Simulation summary

Compound  Space group  System  Functional  Remark  Result  experimental value
tetragonal LaBC  I4mm  -  PBEsol  -  atomic volume 18.0 Å³ per atom  -
α-cristobalite SiO2 (001) surface  -  film thickness 8.9 Å  PBE  -  electron affinity χ 4.46 eV  SiO2 (amorphous): electron affinity = 0.9 eV (300 K, approximate)
tetragonal ZnCd2F2Br4  I4/mmm  -  PBEsol  -  mean electronic dielectric constant ε∞ 3.287; long-wavelength refractive index n∞ averaged over polarisation directions 1.813  -
monoclinic vanadium manganese silicide VMnSi4 (100) surface  C2/m  film thickness 15.1 Å  MACE-MPA-0 (machine-learned potential)  -  E_surf 1.52 J/m^2  -
rock-salt SrTe (110) surface  -  film thickness 4.8 Å  WC  -  E_surf 0.58 J/m^2  -
rhombohedral indium selenide InSe  R3m  -  PET-OMat-S+D3(BJ) (machine-learned potential)  -  atomic volume 29.3 Å³ per atom  -
monoclinic LaBr2Cl  Pm  -  r2SCAN+D3(BJ)-ATM  -  highest Γ-point phonon frequency of the simulation cell 217.9 1/cm  -
monoclinic ordered WS0.5Se1.5  P2/m  2D sheet, 2 layers thick  PBE  -  electron affinity χ 3.56 eV  -
hexagonal strontium chromium nitride Sr3CrN3 (0001) surface  P63/m  film thickness 13.0 Å  LDA  doubtful: it includes the strain energy of another functional's geometry  E_surf 0.81 J/m^2  -
ferroelectric LiNbO3  R3c  neutral Li vacancy, 40-atom cell  r2SCAN  -  total magnetization of the cell 1 Bohr magnetons; highest spin moment of any atom 0.125 Bohr magnetons  -
orthorhombic Ba2Sn intermetallic  Pnma  (010) surface plane, film thickness 11.1 Å  WC  -  electron affinity χ 2.00 eV  -
hexagonal ordered Al0.5InGa0.5O3  P-6m2  neutral indium vacancy, supercell of 40 atoms  PBE  -  average outward displacement of the defect's nearest neighbors 0.172 Å; maximum host-atom displacement 0.182 Å  -